Co5Ge7 (I4mm) was studied in r2SCAN, where its colour CIELAB (L*) equals 74, its colour CIELAB (a*) equals 0.00, its colour CIELAB (b*) equals 2 and its colour CIELAB (C*) equals 2. copper(II) sulfide (CuS) (P63mc, #186) was studied in r2SCAN, where its colour CIELAB (L*) equals 86, its colour CIELAB (a*) equals 6, its colour CIELAB (b*) equals 66 and its colour CIELAB (C*) equals 66. Within r2SCAN+rVV10, CaYSb (I4/mmm) is found to have a colour CIELAB (L*) of 63, a colour CIELAB (a*) of 1, a colour CIELAB (b*) of -10 and a colour CIELAB (C*) of 10. PdPt (I41/amd, #141) was studied in r2SCAN, where its colour CIELAB (L*) equals 88, its colour CIELAB (a*) equals 1, its colour CIELAB (b*) equals 5 and its colour CIELAB (C*) equals 5. Pd8As (I4/mmm, #139) was studied in r2SCAN, where its colour CIELAB (L*) equals 87, its colour CIELAB (a*) equals 0.00, its colour CIELAB (b*) equals 5 and its colour CIELAB (C*) equals 5. La2Al3Si2 (C2/m, #12) was studied in r2SCAN, where its colour CIELAB (L*) equals 81, its colour CIELAB (a*) equals -1, its colour CIELAB (b*) equals 0.00 and its colour CIELAB (C*) equals 1. Within r2SCAN, Sc3Rh2PdSn3 (P-62m, #189) is found to have a colour CIELAB (L*) of 76, a colour CIELAB (a*) of 1, a colour CIELAB (b*) of 2 and a colour CIELAB (C*) of 2. La2ScAu4Al3 (P-4m2) was studied in r2SCAN, where its colour CIELAB (L*) equals 79, its colour CIELAB (a*) equals 0.00, its colour CIELAB (b*) equals 4 and its colour CIELAB (C*) equals 4. Hf3NiIr2Ga2Al (Amm2, #38) was studied in r2SCAN, where its colour CIELAB (L*) equals 75, its colour CIELAB (a*) equals 5, its colour CIELAB (b*) equals 0.00 and its colour CIELAB (C*) equals 5. TaFe2B2 (I4/mmm, #139) was studied in r2SCAN, where its colour CIELAB (L*) equals 78, its colour CIELAB (a*) equals 1, its colour CIELAB (b*) equals 2 and its colour CIELAB (C*) equals 2. MoIrZn2 (P4mm, #99) was studied in r2SCAN, where its colour CIELAB (L*) equals 79, its colour CIELAB (a*) equals -1, its colour CIELAB (b*) equals 0.00 and its colour CIELAB (C*) equals 1. Pt5Au3 (Pmmm) was studied in r2SCAN, where its colour CIELAB (L*) equals 86, its colour CIELAB (a*) equals 1, its colour CIELAB (b*) equals 6 and its colour CIELAB (C*) equals 6. Mn2RuRh (P4/mmm, #123) was studied in r2SCAN, where its colour CIELAB (L*) equals 79, its colour CIELAB (a*) equals 3, its colour CIELAB (b*) equals 5 and its colour CIELAB (C*) equals 6. Within r2SCAN+rVV10, Y8Ge3BiTe4 (R-3m, #166) is found to have a colour CIELAB (L*) of 67, a colour CIELAB (a*) of 2, a colour CIELAB (b*) of 5 and a colour CIELAB (C*) of 5. VNi6 (R-3m) was studied in r2SCAN, where its colour CIELAB (L*) equals 87, its colour CIELAB (a*) equals 2, its colour CIELAB (b*) equals 5 and its colour CIELAB (C*) equals 5. Sr5Zn6 (Cmmm) was studied in r2SCAN, where its colour CIELAB (L*) equals 85, its colour CIELAB (a*) equals -2, its colour CIELAB (b*) equals 9 and its colour CIELAB (C*) equals 10.